Computed values

crystal, symmetry, system, method, remark, result
YTaAl intermetallic, P4/nmm, -, HSE06, -, theoretical bandgap energy 0.00 eV
uranium copper phosphide (UCu2P2), P-3m1, "(11-20) facet, 3.8 Å slab", PBEsol+D3(BJ)-ATM, -, WF 3.89 eV
zirconium titanium sulfide (Zr2TiS6), C2/m, -, r²SCAN, doubtful: it includes the strain energy of another functional's geometry, enthalpy of formation -1.69 eV atom⁻¹
barium gallium oxide (Ba3GaO5), I4/mcm, "neutral vacancy on the oxygen sublattice (6-fold site), vs. pure elements, 36 atoms/cell", MACE-MPA-0 (machine-learned potential), -, formation energy 0.11 eV
Sc8CdAg3 intermetallic, C2/m, -, r2SCAN-L, -, DOS near E_F (about ±0.4 eV) 1.459 states/eV per atom
RhPtAg intermetallic, P4/nmm, "nickel on the platinum site, dopant: Ni, 12.5%", AM05, -, DOS near E_F (about ±0.4 eV) 1.007 states/eV per atom
lanthanum iridium tin antimonide (LaIr2SnSb), P4/nmm, -, HSE06, -, DOS near E_F (about ±0.2 eV) 0.373 states/eV per atom
Sc4As3S, Cmmm, -, r²SCAN, -, lattice constant a 7.654 Å; cell parameter along the b axis 10.83 Å; unit-cell parameter c 3.829 Å